Calculated properties

At the PBEsol level, the (0001) surface of Fe3Ir (R-3m) (5.1 Å film) shows a surface energy per unit area of 2.9 J m⁻².
At the r2SCAN level, the (11-20) surface of Pt2PdGe4 (R-3m) (7.9 Å film) shows a surface energy per unit area of 1.0 J m⁻².
At the HSE06 level, the (100) surface of Ti6CN2O3 (C2/m) (6.4 Å film) (remark: doubtful: it includes the strain energy of another functional's geometry) shows a surface energy per unit area of 1.4 J m⁻².
According to PBEsol+D3(BJ), the SrCaAg3(010) surface (Cmcm, no. 63) (13.9 Å thin film) (remark: doubtful: it includes the strain energy of another functional's geometry) has a surface energy per unit area of 0.9 J m⁻².
According to r2SCAN, the (11-20) surface of SrZrPI (R3m) (8.1 Å film) has a surface energy per unit area of 0.6 J m⁻².
At the r2SCAN level, the alpha-caesium perrhenate(001) surface (7.3 Å thin film) shows a surface energy per unit area of 0.1 J m⁻².
At the PBEsol level, the ZrNbRu2(110) surface (Fm-3m, no. 225) (9.0 Å thin film) shows a surface energy per unit area of 2.1 J m⁻².
At the r2SCAN level, the (001) surface of V2MoO6 (P42/mnm) (8.2 Å film) (remark: doubtful: it includes the strain energy of another functional's geometry) shows a surface energy per unit area of 1.3 J m⁻².
According to PET-OMat-S (machine-learned potential), the (110) surface of Co3Zn (P4/mmm) (7.1 Å film) has a surface energy per unit area of 2.1 J m⁻².
According to HSE06, the PdGaO2(11-20) surface (R-3m, no. 166) (4.4 Å thin film) (remark: doubtful: it includes the strain energy of another functional's geometry) has a surface energy per unit area of 1.3 J m⁻².
According to WC, the La2ScAg(110) surface (P4mm, no. 99) (20.1 Å thin film) (remark: doubtful: it includes the strain energy of another functional's geometry) has a surface energy per unit area of 1.0 J m⁻².
According to PBEsol, the RbLaS2(11-20) surface (R-3m, no. 166) (8.5 Å thin film) has a surface energy per unit area of 0.6 J m⁻².